DFT results

Formula & Symmetry & Case & Method & Result & lab value \\
\hline
CaB2C4 & Amm2 & - & r2SCAN meta-GGA & ρ 2.30 g/cm3; energy above the lowest-energy combination of other phases -13 meV/atom; energy of cohesion 6.74 eV per atom & - \\
Co3Ga & P63/mmc & - & r2SCAN meta-GGA & heat of formation -0.01 eV per atom & - \\
LiFe6Ge4 & R-3m & - & r2SCAN meta-GGA & ρ 7.27 g/cm3; energy above the lowest-energy combination of other phases 0 meV/atom; energy of cohesion 4.21 eV per atom; N(EF) 0.34 per eV per atom & LiFe6Ge4 (monoclinic, C2/m): density = 7.1 g/cm³ (directly measured, not X-ray density) \\
cubic CsClO4 & F-43m & - & r2SCAN meta-GGA & G 7 GPa; modulus of elasticity 18 GPa & - \\
Zr3Co8Zn & R3m & - & r2SCAN meta-GGA & calculated E_gap 0.00 eV & - \\
alpha2-Ti3Ga & - & - & r2SCAN meta-GGA & net magnetization 0.00 μB per atom & - \\
CaZn2N2 & P-3m1 & - & r2SCAN+rVV10 & atomic volume 12.1 Å³ per atom & - \\
Cs3NaPb4 & Cmcm & - & HSEsol & calculated E_gap 0.84 eV & - \\
Sc3P & Cmcm & no spin & r2SCAN meta-GGA & K0 78 GPa & - \\
Pt5AlSb & P4/mmm & - & r2SCAN meta-GGA & net magnetization 0.00 μB per atom & - \\
Zr2NiAs (111) & P21/m & treated as non-magnetic & r2SCAN meta-GGA & surface energy per unit area 1.57 J/m^2 & - \\
TlCr3S5 & C2/m & - & r2SCAN+DMFT at 600 K with a fixed double counting & magnetic-ion contribution to the states at the poorer edge of the DMFT gap (0 if there is no gap or a wide band sets it) 51 %; average long-lived magnetic moment of the Cr atoms from DMFT 2.98 Bohr magnetons & - \\